Q: What does OFR2 give for C$_{7}$H$_{8}$O$_{2}$S in P-1, No. 2 (remark: doubtful: it includes the strain energy of another functional's geometry)?
A: The enthalpy of formation is -0.21 eV/atom.

Q: What does DFT (r2SCAN) give for AlPb$_{2}$AgLa in I-4m2, No. 119?
A: The enthalpy of formation is -0.24 eV/atom.

Task: estimate the DFT-LDA result for AlKSTe in I2$_{1}$2$_{1}$2$_{1}$, No. 24 (remark: doubtful: it includes the strain energy of another functional's geometry).
Answer: enthalpy of formation -1.02 eV/atom

Q: What does DFT (PBEsol) give for AlAuS$_{2}$ in I-42d, No. 122?
A: The enthalpy of formation is -0.61 eV/atom.

Q: What does PET-OMAD-S (machine-learned potential) give for InScY$_{6}$N$_{8}$ in P2/m, No. 10?
A: The enthalpy of formation is -1.63 eV/atom.

Q: What does DFT (PBEsol) give for Ni3Fe4 in I4/mmm?
A: The enthalpy of formation is 0.05 eV/atom.

Task: estimate the DFT-LDA result for ScCu2Zn in Pm-3m (remark: doubtful: it includes the strain energy of another functional's geometry).
Answer: enthalpy of formation -0.19 eV/atom

Q: What does DFT (PBEsol) give for Au$_{9}$MnHf$_{2}$ in P4/mmm, No. 123?
A: The enthalpy of formation is -0.15 eV/atom.

Q: What does optB88-vdW give for In2GaAl2Sb5 in I-4m2?
A: The enthalpy of formation is -0.16 eV/atom.

Task: estimate the LAK result for SrLa2TaO6 in R-3 (remark: doubtful: it includes the strain energy of another functional's geometry).
Answer: enthalpy of formation -3.37 eV/atom

Task: estimate the PET-OMat-S (machine-learned potential) result for NiRu$_{2}$Mo$_{3}$ in P-6m2, No. 187.
Answer: enthalpy of formation 0.11 eV/atom

Q: What does r²SCAN+SOC give for PtAl4Si in P4/mmm?
A: The enthalpy of formation is -0.51 eV/atom.

Q: What does RPA@r²SCAN give for PdSe in R-3m, No. 166?
A: The enthalpy of formation is -0.20 eV/atom.

Q: What does DFT (r2SCAN) give for Ga$_{5}$Hf$_{3}$ in Pmmm, No. 47?
A: The enthalpy of formation is -0.47 eV/atom.

Task: estimate the MS1 result for FeLiCs$_{2}$C$_{6}$N$_{6}$ in Fm-3m, No. 225.
Answer: enthalpy of formation -0.18 eV/atom

Q: What does DFT-LDA give for AlNi$_{3}$ in Cmmm, No. 65?
A: The enthalpy of formation is -0.40 eV/atom.
In the lab, AlNi3 (L1_2, Pm-3m) shows a formation enthalpy of -37.5 kcal/mol.

Task: estimate the SCAN+rVV10 result for Zn$_{4}$Pt$_{4}$RhIr$_{3}$Hf$_{4}$ in P-43m, No. 215.
Answer: enthalpy of formation -0.89 eV/atom

Task: estimate the hybrid DFT (HSE06) result for ordered RhIn$_{0.2}$Al$_{0.8}$ in P4/mmm, No. 123 (remark: doubtful: it includes the strain energy of another functional's geometry).
Answer: enthalpy of formation -1.22 eV/atom

Task: estimate the DFT (PBEsol) result for Al$_{7}$Co$_{2}$Ru$_{2}$ in C2/m, No. 12.
Answer: enthalpy of formation -0.46 eV/atom

Q: What does hybrid DFT (HSE06) give for Na2CdZnF6 in Fm-3m?
A: The enthalpy of formation is -2.47 eV/atom.

Q: What does hybrid DFT (HSE06) give for HfRe$_{3}$S$_{4}$Te$_{4}$ in R3m, No. 160 (remark: doubtful: it includes the strain energy of another functional's geometry)?
A: The enthalpy of formation is -0.59 eV/atom.

Q: What does DFT (PBEsol) give for TaGaO$_{4}$ in C2/m, No. 12?
A: The enthalpy of formation is -2.52 eV/atom.

Task: estimate the rev-vdW-DF2 result for Co$_{3}$Fe$_{5}$Mn$_{2}$ in P2/m, No. 10 (remark: doubtful: it includes the strain energy of another functional's geometry).
Answer: enthalpy of formation 0.04 eV/atom

Task: estimate the optB86b-vdW result for TaAgCu4 in F-43m.
Answer: enthalpy of formation 0.11 eV/atom